orthorhombic Mo2Si6Ta (C222), neutral Mo vacancy (V_Mo), pure-element reservoirs, 36-atom supercell
functional: r2SCAN+SOC
remark: doubtful: it includes the strain energy of another functional's geometry
defect formation energy: 3.29 eV

orthorhombic Nb3Si4Ti3 (Amm2), neutral Si vacancy (V_Si) (site 3 of 3), pure-element reservoirs, 30-atom supercell
functional: DFT (r2SCAN)
defect formation energy: 3.52 eV

orthorhombic N2Ti4Zn (Cmcm), neutral C interstitial (C_i), pure-element reservoirs, 42-atom supercell
functional: DFT (PBEsol)
defect formation energy: 1.20 eV

monoclinic PtSi4Ti3 (Pm), neutral Ti vacancy (V_Ti) (site 2 of 3), pure-element reservoirs, 32-atom supercell
functional: vdW-DF2
remark: doubtful: it includes the strain energy of another functional's geometry
defect formation energy: 0.85 eV

hexagonal AsAuC2Ti4 (P-6m2), neutral As on the Au site (As_Au), pure-element reservoirs, 32-atom supercell
functional: PET-OMat-S (machine-learned potential)
defect formation energy: -0.53 eV

monoclinic CMo5N7Nb3 (Pm), neutral Nb on the Mo site (Nb_Mo) (site 2 of 5), pure-element reservoirs, 32-atom supercell
functional: DFT (PBEsol)
defect formation energy: -1.21 eV

monoclinic As2Ga3In3Sb4 (Cm), neutral As vacancy (V_As) (next to 3 Ga and 1 In), pure-element reservoirs, 36-atom supercell
functional: hybrid DFT (HSE06)
remark: doubtful: it includes the strain energy of another functional's geometry
defect formation energy: 3.04 eV

Ti3Bi (C2), neutral Ti vacancy (11-fold site), 32-atom cell, Ti-rich
functional: hybrid DFT (HSE06)
remark: doubtful: it includes the strain energy of another functional's geometry
defect formation energy: 2.14 eV

triclinic In3N2P (P1), neutral N self-interstitial (N_i), pure-element reservoirs, 24-atom supercell
functional: MACE-MPA-0+D3(BJ) (machine-learned potential)
defect formation energy: 1.77 eV

TaW4S9Te (R3m), neutral Te-on-W antisite (site 1 of 4), 45-atom cell, from the pure elements
functional: TM
remark: doubtful: it includes the strain energy of another functional's geometry
defect formation energy: 5.24 eV

tetragonal Ru4TaTi3 (P4/mmm), neutral Ta on the Ti site (Ta_Ti) (8-fold site), pure-element reservoirs, 32-atom supercell
functional: DFT (r2SCAN)
defect formation energy: 0.92 eV

rhombohedral Al7As3Sb4 (R3m), neutral Sb on the As site (Sb_As) (site 3 of 3), pure-element reservoirs, 42-atom supercell
functional: PBEsol+D3(BJ)
remark: doubtful: it includes the strain energy of another functional's geometry
defect formation energy: 0.39 eV